Simulation summary

compound & system & method & remark & IR intensity per cell with the field normal to the surface [km/mol] \\
\hline
α-cristobalite SiO2(101) surface with 4.9 single silanol groups per nm² & band of the bend of OH bonded to Si (mixed with the motion of the slab's own bonds; Si-O stretch of OH bonded to Si; 2 modes per cell) at the reacting site before the step O-H* + Hf(MeCp)2Me(OMe) → O-Hf(MeCp)2(OMe)* + CH4, 1.6 nm² supercell & rev-vdW-DF2 & not checked against measurements & 11 \\
bare beta-Si3N4 (0001) & band of the rock of CH3 bonded to C (mixed with the rock of CH3 bonded to N; rock of CH2 bonded to C and N; the highest in wavenumber of 4 such; 2 modes per cell) at the reacting site after the step Hf(NEtMe)4 → Hf(NEtMe)3* + NEtMe*, 1.5 nm² supercell & DFT-PBEsol & not checked against measurements; the product may have lower forms & 4.3 \\
adsorbate-free Si(001)-(2x1) & band of the Si-H stretch of SiH bonded to three Si (one mode per cell) at the reacting site after the step Ge2H6(g) → Ge2H5* + H* (at neighbouring atoms of two dimers in one row (bare Si and bare Si)), 2.4 nm² supercell & r²SCAN+rVV10 & not checked against measurements; this method's intensities are noisy on Si and Ge, and weak ones by twofold or more; the product may have lower forms & 10 \\